Calculated properties

Task: estimate the PBE0-D3(BJ) result for the gas-phase reaction WO2Br2 + NH3 → WO2Br(NH2) + HBr (remark: not checked against measurements; the barrier from the reactants' complex may be much higher).
Answer: ΔH^‡ at 298 K for one step, referenced to isolated reactants 55.5 kJ mol⁻¹ and activation entropy at 298 K and 1 bar for a single step, relative to separated reactants -141 J/(mol K)

Q: What does r2SCAN+rVV10 give for wurtzite AlN with Zn on 4.17% of the cation sites and Zr on 4.17% of the cation sites (stress-free, one quasi-random Al44Zn2Zr2N48 cell, uniform polarization reversal through the layered hexagonal structure)?
A: The volume per cation site at the transition state is 20.10 Å³, the c/a ratio at the transition state is 1.297 and the computed bandgap energy (at the transition state) is 3.10 eV.

Task: estimate the r2SCAN+rVV10 result for polar orthorhombic (Pca21) HfO2 with Mg on 3.12% of the cation sites and compensating vacancies on 1.56% of the O sites ((001) film at +3% biaxial strain, one quasi-random Hf31MgO63 cell).
Answer: ECN of Mg 5.0, average bond length of Mg 2.083 Å, ECN of Hf 6.4, average bond length of Hf 2.139 Å, ECN of O 3.3 and average bond length of O 2.139 Å

Q: What does r2SCAN with semicore states give for an O atom (bonded to 1 In and 2 Ga at 1.83 to 2.17 Å) in amorphous InGaZnO4 (cooled at 270 K/ps) (defect-free, quenched sample 6) (remark: such values missed their lab check; a learned potential made the glass)?
A: The ¹⁷O NMR quadrupolar coupling parameter C_Q is 4.45 MHz.

Q: What does r2SCAN+rVV10 give for AlN (wurtzite), Be content 25% and Sn content 25% of cation sites (zero stress, one Al$_{24}$Be$_{12}$Sn$_{12}$N$_{48}$ special quasirandom structure (SQS))?
A: The static dielectric constant perpendicular to c at fixed strain is 10.48 and the static dielectric constant parallel to c at constant strain, ε$_{∥}$^S is 12.22.

Task: estimate the HSE06 on r2SCAN+rVV10 geometries result for monoclinic Hf$_{0.5}$Zr$_{0.5}$O$_{2}$ (P21/c) alloyed with Gd and Ta at 12.5% and 12.5% of the metal sites, respectively (zero stress, one Hf$_{12}$Zr$_{12}$Gd$_{4}$Ta$_{4}$O$_{64}$ special quasirandom structure (SQS)) (remark: not checked against measurements; 4f levels left out).
Answer: computed bandgap energy (counting any defect levels) 5.03 eV

Q: What does harmonic transition-state theory on RPBE//rev-vdW-DF2 give for CH$_{3}$CH(CH$_{3}$)CHC(CH$_{3}$)CH$_{3}$* → CH$_{3}$C(CH$_{3}$)CHC(CH$_{3}$)CH$_{3}$* + H* on Ru(0001)?
A: The log10(k$_{rev}$/s⁻¹) at 300 °C, per site at unit coverages is 7.3 and the log10 of the probability of reaction per surface impingement from the gas at 300 °C is -13.1.

Q: What does HSE give for an interstitial O2 molecule in amorphous In-Ga-Zn oxide (In:Ga:Zn = 2:3:1) (at a site beside a void where it rests at charge 0 as a triplet O2 molecule, with O bonded to no metal, and O bonded to no metal, Fermi level at the conduction band minimum, against O2 gas) (remark: a learned potential made the glass; not checked against measurements, and a related check on crystals missed; without dispersion; one site in one model; includes a lasting rearrangement of the glass)?
A: The charged-state formation energy (q = -2) is -0.49 eV.

Q: What does PBE0-D3(BJ)/SMD//B3LYP-D4 with 12 explicit outer waters give for the ligand exchange reaction [MnCl(H$_{2}$O)$_{5}$]⁺ + Cl⁻ → [MnCl$_{2}$(H$_{2}$O)$_{4}$] + H$_{2}$O in water (remark: the same calculation in ωB97M-V/SMD missed its lab check; the method's mean absolute error on like measurements is 2.2 log units)?
A: The base-10 logarithm of the binding constant K at 25 °C is 1.3.

Q: What does LDA on r2SCAN+rVV10 geometries give for a zero-bias MIM junction of FE Hf$_{0.5}$Zr$_{0.5}$O$_{2}$(001) (Pca2_1) with Mo(110) on both sides (8 cation planes thick, ordered alloy, bcc Mo strained to fit the film, abrupt single-domain model, polarization counted from cubic fluorite, with 1/2 O added and 1/2 H added for each outermost cation at its top interface, polarized toward the top interface) (remark: not checked against measurements; includes any change in the interface's reconstruction)?
A: The energy change from the stoichiometric interface (relative to O2 and H2 at 0 K, uncorrected) is -5.12 eV per OH added.

Task: estimate the ωB97M-V//r2SCAN+rVV10 result for the reaction O-H* + Ru(EtCp)2 → O-Ru(EtCp)* + EtCpH (Ru(EtCp)2 = bis(ethylcyclopentadienyl)ruthenium) at a full inhibitor layer of butanal (bound by butanal + H* → C4H9O*; 3.0 per nm²) on hydroxylated monoclinic ZrO$_{2}$($\bar{1}$11) facet bearing 4.5 bridging OH groups per square nanometer (cell footprint 1.33 nm²) (remark: not checked against measurements; from a constrained structure, not a true saddle).
Answer: transition-state energy referenced to the reactants at infinite separation 3.44 eV, activation barrier from the adsorbed state 4.30 eV and transition-state energy difference between the inhibited and uninhibited surfaces (inhibited − uninhibited, each at its best site) 2.43 eV

Q: What does RPBE//r2SCAN+rVV10 give for an inhibitor layer of pyridine (bound by pyridine → C5H4N* + ½ H2) on clean (100) surface of TiN (cell footprint 1.78 nm²) (remark: r2SCAN+rVV10 missed its lab check on layers' densities and losses; its electronic state is in doubt)?
A: The saturation coverage θ$_{sat}$ (filled until no sites remain or further molecules gain over 0.5 eV less than the first) is 3.9 molecules per nm².